## Ca2Ag6In in P-3m1
DFT (r2SCAN) results
volume per atom: 22 Å³ per atom

## Na4LiFeF8 in Cmmm
r2SCAN+U results
volume per atom: 13 Å³ per atom